Calculated properties

When a surface Zn atom (bonded to 2 O, and to 2 Cl of the adsorbate; 1.4 Å above the adsorbate-free surface's top heavy atom) beside the adsorbed product of the step HfCl3* → HfCl2* + Cl* (earlier: HfCl4 dissociates at its bond to Cl) on clean wz-ZnO(10-10) surface (θ = 0.75 nm⁻²) is calculated with r2SCAN on r2SCAN+rVV10 geometries (remark: the product may have lower forms), the Bader charge of Zn (ground state) is 1.22 e and the Bader charge of Zn (with the core hole, counting its charge) is 1.77 e.
We ran DFT (r2SCAN) on F on O's site in InGaZnO4 (P2/m) (Ga and Zn ordered in rows, charge +1, on the O site with 1 Zn at 1.98 Å and 3 In at 2.15 to 2.17 Å, atom: Zn with 4 O at 1.94 to 2.15 Å and 1 F at 2.15 Å, 2.2 Å from the defect) and found that its Bader charge of Zn (ground state) is 1.34 e and its change in the Bader charge of Zn (from the perfect crystal) is 0.01 e.
When Zn diffusion via vacancies in cubic TiN (titanium nitride) (Fm-3m) (substituting for N, as a complex with a vacant N site) is calculated with DFT (r2SCAN), the Bader charge of Zn (at the transition state) is -0.65 e, the magnetic moment of Zn (at the transition state) is 0.0 μB, the relaxation volume (at the transition state) is 16.4 Å³, the shortest Zn-N distance (at the transition state) is 1.90 Å and the shortest Zn-Ti distance (at the transition state) is 2.31 Å.
When a Zn atom (bonded to 2 C, and to 2 O of the surface) of intact adsorbed ZnEt2 on hydroxylated monoclinic HfO2(-111), with 2.3 terminal OH and 2.3 bridging OH per nm² (coverage 0.76 per nm²) is calculated with r2SCAN on r2SCAN+rVV10 geometries, the Bader charge of Zn (ground state) is 0.98 e, the Bader charge of Zn (with the core hole, counting its charge) is 1.53 e and the adsorbate's gain of Bader electrons with the core hole (which overstates the charge transfer) is 0.22.
We ran r2SCAN+rVV10 on single Zn atom on freestanding 1H-MoS2 monolayer with two adjacent S column vacancies (four S atoms missing) (where the adatom comes to rest) and found that its Bader charge of Zn is 0.32 e, its Hirshfeld moment of Zn is 0.00 μB, its net spin moment is 0 μB, its shortest Zn-S distance is 2.44 Å and its shortest Zn-Mo distance is 2.58 Å.
When an extra Zn atom in amorphous SiO2 (charge +1, mean over cells' lowest sites) is calculated with DFT (r2SCAN) (remark: a learned potential made the glass), the Bader charge of Zn is 0.82 e and the net spin moment is 1 μB.
When single Zn atom on freestanding monolayer h-BN with a tetravacancy (one B and its three nearest neighbours missing) (where the adatom comes to rest) is calculated with r2SCAN+rVV10, the Bader charge of Zn is 0.03 e, the Hirshfeld moment of Zn is 0.00 μB, the net spin moment is 0 μB and the shortest Zn-B distance is 3.38 Å.
We ran DFT (r2SCAN) on Zn replacing Al in cubic RuAl (ruthenium aluminide) (Pm-3m) and found that its Bader charge of Zn is 0.30 e, its magnetic moment of Zn is 0.0 μB, its relaxation volume is 0.1 Å³, its shortest Zn-Ru distance is 2.58 Å and its shortest Zn-Al distance is 2.99 Å.
When an added Zn atom in a-Al2SiO5 (charge: +2, configurational average over supercells) is calculated with DFT (r2SCAN) (remark: a learned potential made the glass), the Bader charge of Zn (at the start of migration) is 1.40 e, the net spin moment (at the start of migration) is 0 μB, the distance from Zn to its nearest atom (at the start of migration) is 1.93 Å and the strain energy of the glass (at the start of migration) is 2.20 eV.
We ran DFT (r2SCAN) on an added Zn atom in a-LaAlO3 (charge: +2, configurational average over supercells) (remark: a learned potential made the glass) and found that its Bader charge of Zn (at the start of migration) is 1.28 e, its net spin moment (at the start of migration) is 0 μB, its distance from Zn to its nearest atom (at the start of migration) is 1.92 Å and its strain energy of the glass (at the start of migration) is 3.63 eV.
We ran r2SCAN (VASP) on Zn_Au at the (111) intrinsic stacking fault in cubic Au (gold) (Fm-3m) and found that its Bader charge of Zn (on the site nearest the fault plane) is 0.7 e, its shortest Zn-Au distance (on the site nearest the fault plane) is 2.876 Å, its displacement of Zn off its site (on the site nearest the fault plane) is 0.01 Å, its Bader charge of Zn (far from the fault) is 0.7 e, its shortest Zn-Au distance (far from the fault) is 2.876 Å and its displacement of Zn off its site (far from the fault) is 0.00 Å.
We ran DFT (r2SCAN) on Zn on Ta's site in amorphous TaN (mean over sites) (remark: a learned potential made the glass) and found that its Bader charge of Zn is 0.77 e, its Bader volume of Zn is 10.9 Å³, its magnetic moment of Zn is 0.0 μB and its distance from Zn to its nearest atom is 2.00 Å.
When single Zn atom on S-deficient freestanding monolayer 1H-TaS2, one S atom removed from the top surface (in its adsorbed configuration, reached from the upper face) is calculated with rev-vdW-DF2, the Bader charge of Zn is 0.21 e, the Hirshfeld moment of Zn is 0.00 μB, the net spin moment is 0 μB and the shortest Zn-Ta distance is 2.86 Å.
We ran DFT (r2SCAN) on Zn solute atom at an Cu lattice site, coherent TB on (111), in cubic Cu (copper) (Fm-3m) and found that its Bader charge of Zn (on the site nearest the fault plane) is 0.24 e, its distance from Zn to its nearest atom (on the site nearest the fault plane) is 2.541 Å, its Bader charge of Zn (far from the fault) is 0.24 e, its distance from Zn to its nearest atom (far from the fault) is 2.541 Å and its relaxation volume (far from the fault) is 1.9 Å³.
We ran DFT (r2SCAN) on Zn diffusion via vacancies in cubic NiAl (nickel monoaluminide) (Pm-3m) (substituting for Ni, as a complex with a vacant Ni site) and found that its Bader charge of Zn (in the lowest state) is -1.03 e, its magnetic moment of Zn (in the lowest state) is 0.0 μB, its relaxation volume (in the lowest state) is 1.7 Å³, its shortest Zn-Al distance (in the lowest state) is 2.54 Å and its shortest Zn-Ni distance (in the lowest state) is 2.82 Å.
When a-SiO2 with one OH per six Si and one extra Zn atom (charge state 0, averaged over the lowest-energy site in each cell) is calculated with DFT (r2SCAN) (remark: the glass is a bond-switching model), the Bader charge of Zn is 1.01 e and the net spin moment is 0 μB.
We ran DFT (r2SCAN) on a defect pair of O replacing N and Zn replacing Ga in GaN (gallium nitride) (charge 0, atom: Zn with 3 N at 1.98 Å and 1 O at 2.19 Å, part of the defect) and found that its Bader charge of Zn (ground state) is 1.11 e.
We ran DFT (r2SCAN) on sp²-bonded amorphous BN with a single Zn interstitial (charge state +1, averaged over the lowest-energy site in each cell) (remark: the glass is a bond-switching model) and found that its Bader charge of Zn is 0.87 e and its net spin moment is 1 μB.
We ran DFT (r2SCAN) on substitutional Zn on the In sublattice at an anti-phase boundary on (110) in cubic InAs (indium arsenide) (F-43m) (after a lateral shift from the ideal structure, charge state -1) and found that its Bader charge of Zn (on the site nearest the fault plane) is 0.42 e, its distance from Zn to its nearest atom (on the site nearest the fault plane) is 2.471 Å, its Bader charge of Zn (far from the fault) is 0.61 e and its distance from Zn to its nearest atom (far from the fault) is 2.486 Å.
When Zn migration by the interstitial mechanism in NiSi (Pnma) (axes b < a < c) is calculated with DFT (r2SCAN), the Bader charge of Zn (at the transition state) is 0.13 e, the magnetic moment of Zn (at the transition state) is 0.0 μB, the relaxation volume (at the transition state) is 18.9 Å³, the shortest Zn-Ni distance (at the transition state) is 2.23 Å and the shortest Zn-Si distance (at the transition state) is 2.27 Å.
When a single Zn atom inserted into an organosilicate glass network (SiCOH) with a 2:3 ratio of methyl groups to Si atoms (charge state +2, averaged over the lowest-energy site in each cell) is calculated with DFT (r2SCAN) (remark: the glass is a bond-switching model), the Bader charge of Zn is 1.40 e and the net spin moment is 0 μB.
When a surface Zn atom (bonded to 3 S; 0.5 Å below the surface's top heavy atom; one of 6 alike) of bare zinc-blende ZnS(110) is calculated with r2SCAN on r2SCAN+rVV10 geometries, the Bader charge of Zn (ground state) is 0.90 e and the Bader charge of Zn (with the core hole, counting its charge) is 1.38 e.